First-principles data

With PBEsol on r²SCAN+rVV10 geometries, we obtain for a freestanding (001) film of orthorhombic TiO2 (brookite, space group Pbca) with a thickness of 6 cation layers (indexed on a 9.2 × 5.4 × 5.1 Å cell, with 2 × (O added as a peroxide) on each face per 50 Å² cell) (remark: not checked against measurements; these methods wrongly put other TiO2 phases below rutile) an energy relative to bulk rutile (P42/mnm) and isolated O2 at 0 K of 290.8 meV per cation and an E_bulk(parent crystal) − E_bulk(rutile, P42/mnm) of -41.9 meV per cation. Calculations on CH3OH* → CH3* + OH* on the Al-terminated γ-TiAl (110) surface with harmonic transition-state theory on RPBE//rev-vdW-DF2 (remark: may include the slab's own magnetism; the program warned about an electronic state) yield a log10 k_f(200 °C) in s⁻¹ of 3.2, a log10 k_f(300 °C) in s⁻¹ of 5.0, a log10 k_f(400 °C) in s⁻¹ of 6.4, a log10 of the reverse rate coefficient in s⁻¹ per surface site at 300 °C, for unit coverages of the reacting species of -5.5 and a log10 of the fraction of gas-phase collisions with the surface that lead to reaction at 300 °C of -8.7.